Calculated properties

Q: What does transition-state theory on rev-vdW-DF2//r2SCAN+rVV10 give for the reaction AlMe3 → AlMe2* + Me* (AlMe3 = trimethylaluminium) at a full inhibitor layer of butanethiol (bound by BuSH → C4H9* + S* + ½ H2; 2.7 per nm²), less one molecule per cell, on clean (110) facet of W (1.48 nm² surface unit cell, gas-phase pressure of 10 Pa) (remark: not checked against measurements; from a constrained structure, not a true saddle; with estimated vibrations)?
A: The log10(k_rev/s⁻¹) at 250 °C is 9.8 and the log10 of forward reaction events per site per second at 250 °C, disregarding the reverse reaction is 4.4.

Task: estimate the transition-state theory on rev-vdW-DF2//r2SCAN+rVV10 result for the reaction Ru(EtCp)2 → C14H17Ru* + H* (by C-H scission; Ru(EtCp)2 = bis(ethylcyclopentadienyl)ruthenium) at a full inhibitor layer of 1,2-ethanedithiol (bound by ethanedithiol → C2H5S2* + ½ H2; 3.2 per nm²) on bare Ru(0001) (1.57 nm² cell, gas at 10 Pa) (remark: not checked against measurements; other bonds change too; the inhibitors move aside, over an unknown barrier; with estimated vibrations).
Answer: log10(k_rev/s⁻¹) at 250 °C 10.3

Task: estimate the transition-state theory on r2SCAN+rVV10 result for the reaction [C5H7O2]* + HfCp2Cl2 → Cl* + [C5H7O2]Hf(C5H5)2Cl* (HfCp2Cl2 = dichlorobis(cyclopentadienyl)hafnium) at a full inhibitor layer of acetylacetone (enol) (bound by Hacac → C5H7O2* + ½ H2; 2.7 per nm²) on bare Cu(111) (1.48 nm² cell, gas at 10 Pa) (remark: not checked against measurements; a higher saddle may lie on the way; a product has no bond to the surface, and might desorb; an unconfirmed saddle; with estimated vibrations).
Answer: log10(k_rev/s⁻¹) at 250 °C -0.9

Q: What does transition-state theory on optB88-vdW//r2SCAN+rVV10 give for the reaction O-H* + MoOF4 → O-MoOF3* + HF on TiN(111) capped by 1 ML O in the next-layer N positions, with one in three O bearing H (0.93 nm² surface unit cell, gas-phase pressure of 10 Pa) (remark: r2SCAN+rVV10 missed its lab check on sticking probabilities; with estimated vibrations)?
A: The log10(k_rev/s⁻¹) at 250 °C is 12.7 and the log10 of the reactive sticking probability at 250 °C is 0.0.

Q: What does transition-state theory on rev-vdW-DF2//r2SCAN+rVV10 give for the reaction [C3H5O]* + MoCl5 → Cl* + [C3H5O]MoCl4* at a full inhibitor layer of acetone (bound by acetone → C3H5O* + ½ H2; 4.6 per nm²) on bare Mo(110) (1.54 nm² cell, gas at 10 Pa) (remark: not checked against measurements; each molecule is taken to wait as the bound ion; from a constrained structure, not a true saddle; the top may be a constrained point on the way into the layer; with estimated vibrations)?
A: The log10(k_rev/s⁻¹) at 400 °C is 10.8.

Task: estimate the transition-state theory on rev-vdW-DF2//r2SCAN+rVV10 result for the reaction [C5H9O2]* + HfCp(NMe2)3 → NMe2* + [C5H9O2]Hf(C5H5)(NMe2)2* (HfCp(NMe2)3 = (cyclopentadienyl)tris(dimethylamido)hafnium) at a full inhibitor layer of pivalic acid (bound by tBuCOOH + OH* → C5H9O2* + H2O; 3.3 per nm²), less one molecule per cell, on a-HfO2 with a surface OH coverage of 6.7 per nm² (1.19 nm² surface unit cell, gas-phase pressure of 10 Pa) (remark: not checked against measurements; a product has no bond to the surface, and might desorb; an unconfirmed saddle; one patch of a glass that a learned potential made; with estimated vibrations).
Answer: log10(k_rev/s⁻¹) at 250 °C -5.2